First-principles data

With ωB97M-V//ωB97X-D3(BJ), we obtain for gaseous SnH2(iPr)⁺ (cation of: dihydrido(isopropyl)tin) a ground-state spin multiplicity of 1.
With r²SCAN, we obtain for an In atom (bonded to 6 O; 2.82 Å from the defect) at interstitial H (charge -1; as a hydroxyl; nearest metals Ga at 2.5 Å, In at 2.6 Å, In at 2.8 Å, In at 2.8 Å and In at 3.1 Å) in low-density a-InGaZnO₄ (ρ = 5.24 g/cm³) (remark: not checked against measurements; a learned potential made the glass; metals trap two of the electrons, and in HSE06 such forms are almost never as stable as charge +1; without the cell's charged background, about 0.2 eV higher per unit of positive charge; with the core hole its sign may differ) an initial-state In 1s binding-energy shift (relative to its element's mean in the defect-free film) of -0.38 eV and an initial-state In 1s binding-energy shift (relative to the same atom without the defect) of 0.02 eV.
Calculations on interstitial H in amorphous Ga-Zn oxide (Ga:Zn = 2:1) (168-atom sample no. 3, Fermi level at the conduction band minimum, against ½H2) with DD-PBE0 (remark: a learned potential made the glass; not checked against measurements) yield a formation energy at the most stable site (charge +1) of 0.03 eV and a formation energy at the most stable site (charge -1, counting only the hydride at -1) of -0.17 eV.
Calculations on the encounter complex of RhCl(PF₃)₂ and HI en route to the oxidative-addition product RhHClI(PF₃)₂ in the gas phase (singlet) with PBE0-D3(BJ)//ωB97X-D3(BJ) (remark: not checked against measurements) yield an enthalpy at 298 K relative to the separated reactants of -80.5 kJ/mol.
With DD-r2SCAN + one-dimensional multiphonon theory with HSE06 coupling, we obtain for a Cl–vacancy defect pair (ClC–VC) in 4H-SiC (on the quasi-cubic site of C and the quasi-cubic site of C, net spin 0 μB at charge +3 and 1 μB at charge +2, in a metastable form at charge +3) (remark: from an extrapolated curve; other routes probably dominate; such values missed their lab check badly, and real capture can be far faster) a direct multiphonon capture cross-section at 300 K (electron capture at charge +3) of 4.3e-24 cm².
Calculations on the reaction O-SiMe3* + HfCl4 → O-HfCl3* + SiMe3Cl (inhibitor's displacement; following O-H* + SiMe3(NMe2) → O-SiMe3* + HNMe2; the grafted Si is bonded to one O of the surface) on α-cristobalite SiO₂(101) with 4.9 single Si-OH groups per nm² (1.63 nm² cell) with HSE06-D3(BJ)//r2SCAN+rVV10 (remark: not checked against measurements) yield an adsorption energy before reaction (negative if bound) of -1.19 eV, a reaction energy (from the separated reactants to the separated products) of -0.29 eV, a reaction energy (from the separated reactants to the separated products, at the best site found) of -0.35 eV, a reaction energy (from the separated reactants to the adsorbed products, before desorption) of -0.74 eV and a desorption energy of the gaseous product of 0.45 eV.
Calculations on a C interstitial defect (Cᵢ) in periclase (MgO) (in the lowest form on its migration path) with PBEsol (remark: not checked against measurements) yield a relaxation volume (charge 0) of 17.9 Å³.
With r2SCAN+rVV10, we obtain for tetragonal P42/nmc ZrO₂ with Ce substituting 6.25% of the cations (clamped to the polar phase's (111) plane at +2% biaxial strain, in its own lowest orientation, one quasi-random Zr30Ce2O64 cell) (remark: this method missed its lab check; linear only in small fields) a mean static permittivity (at fixed strain) of 63.7, a static permittivity normal to the film (at fixed strain, with its fourfold axis at about 55° to the film's normal) of 32.9, a lowest principal static permittivity (at fixed strain) of 19.5, a middle principal static permittivity (at fixed strain) of 45.2 and a highest principal static permittivity (at fixed strain) of 126.4.